First-principles data

At the hybrid DFT (HSE06) level, a neutral vacant Ca site (Va_Ca) (4-fold site) in Ca3Cu8Ga3 in P-1 (28-atom cell, from the pure elements) (remark: doubtful: it includes the strain energy of another functional's geometry) shows a defect formation energy of 2.44 eV.
At the SevenNet-l3i5 (machine-learned potential) level, a neutral vacant Ti site (Va_Ti) (site 3 of 4) in ZrTi4VN6 in P1 (36-atom cell, from the pure elements) shows a defect formation energy of 3.27 eV.
According to DFT (PBEsol), a neutral vacant Ga site (Va_Ga) (9-fold site) in SrRhGa6 in P4/mmm (32-atom cell, from the pure elements) has a defect formation energy of 1.75 eV.
At the PET-OMat-S (machine-learned potential) level, a neutral vacant S site (Va_S) (5-fold site) in La6YS8 in I4/mmm (30-atom cell, from the pure elements) shows a defect formation energy of 4.70 eV.
At the DFT (r2SCAN) level, a neutral vacant Ag site (Va_Ag) (site 1 of 2) in Ag2ZnCl4 in I-4 (35-atom cell, from the pure elements) shows a defect formation energy of 1.43 eV.
According to PET-OMat-S (machine-learned potential), neutral N at an interstitial site (N_i) in Ca3IrSn3 in P-1 (28-atom cell, from the pure elements) has a defect formation energy of 0.20 eV.
At the r2SCAN+SOC level, a neutral vacant Ta site (Va_Ta) in TaCuGaAl in Pmmm (32-atom cell, from the pure elements) (remark: doubtful: it includes the strain energy of another functional's geometry) shows a defect formation energy of 1.00 eV.
According to hybrid DFT (HSE06), a neutral Te self-interstitial (Te_i) in Pb3SeTe2 in P-1 (24-atom cell, from the pure elements) (remark: doubtful: it includes the strain energy of another functional's geometry) has a defect formation energy of 2.60 eV.
According to DFT (r2SCAN), a neutral vacant Se site (Va_Se) (site 2 of 5) in Pb5SnSSe5 in P1 (36-atom cell, from the pure elements) has a defect formation energy of 2.57 eV.
At the BEEF-vdW level, a neutral Cr antisite on the Cu site (Cr_Cu) in CrPt6Cu in Fm-3m (32-atom cell, from the pure elements) shows a defect formation energy of -0.72 eV.
According to DFT (PBEsol), a neutral vacant Pd site (Va_Pd) (site 2 of 3) in La2Pd4NiSb3 in P-4m2 (30-atom cell, from the pure elements) has a defect formation energy of 1.11 eV.
According to hybrid DFT (HSE06), a neutral vacant vanadium site (Va_V) in V2MoRu in P4/mmm (32-atom cell, from the pure elements) (remark: doubtful: it includes the strain energy of another functional's geometry) has a defect formation energy of 3.91 eV.